First-principles data

NbWSe2Te2 (P3m1) / rVV10 (remark: without LO-TO splitting) / highest Γ-point phonon frequency 273 1/cm
Ni5ZnSe (P4/mmm) / HSE06 / theoretical energy band gap 0.00 eV
TeSe2 (P41212) / r²SCAN / formation energy per atom 0.11 eV/atom
rhombohedral Ga<sub>3</sub>Al<sub>4</sub>As<sub>7</sub> (R3m) / LDA / hole eff. mass (directional harmonic avg.) 0.153 m₀
WTaAl10 (P312) / EAM (force field) / average volume per atom 16.9 Å³ per atom
orthorhombic Pd<sub>2</sub>B (Pnnm), uniaxial [001] strain of -1% / r²SCAN / lowest ω<sub>opt</sub>(Γ) (< 0 if imaginary) 95.47 1/cm
triclinic Ca<sub>4</sub>AsP<sub>11</sub> (P1) / r²SCAN / formation energy per atom -0.67 eV/atom
orthorhombic Al<sub>3</sub>AsSb<sub>2</sub> (Pmm2) / r²SCAN / average volume per atom 27.1 Å³ per atom
monoclinic AlSiS<sub>3</sub> (C2/m) / HSE06+D3(BJ) / average electron effective mass 0.40 m₀
rhombohedral LiSc<sub>2</sub>NbO<sub>6</sub> (R3), ε<sub>biax</sub> = +3% in the (0001) plane / HSE06 / unit cell dimension a 5.429 Å / unit cell dimension c 14.17 Å / ρ 3.934 g/cm^3 / average nearest-neighbor distance 2.014 Å / min. O–1NN distance 1.915 Å / maximum distance from O to its first-shell neighbors 2.243 Å
monoclinic BiRhI<sub>6</sub> (C2) / r2SCAN+D3(BJ) / ρ 5.741 g/cm^3 / average nearest-neighbor distance 2.743 Å / unit cell dimension a 7.308 Å / lattice parameter b 12.66 Å / unit cell dimension c 7.116 Å / conventional unit cell angle β 109.4 deg
cubic LiTiPdAl (F-43m) / r²SCAN / formation energy per atom -0.62 eV/atom
tetragonal Hf<sub>3</sub>Si<sub>2</sub> (P4/mbm), ε<sub>biax</sub> = -0.5% in the (001) plane / r²SCAN / average volume per atom 17.8 Å³ per atom
L12 Pt3In (Pm-3m) / WC / DOS near E<sub>F</sub> (about ±0.2 eV) 0.761 states/eV per atom / average Fermi velocity 3.924 10⁵ m/s
Hg2Zn2S3Se (P3m1) / r²SCAN / average volume per atom 23.4 Å³ per atom
hexagonal TaInS<sub>2</sub> (P-6m2), uniaxial [0001] strain of +1.2% / LDA (VWN) / theoretical energy band gap 0.00 eV